compound; space group; functional; Ti-site bond length averaged over the 4 nearest neighbours [Å]
YLuTi2O7; C2; r2SCAN meta-GGA; 1.839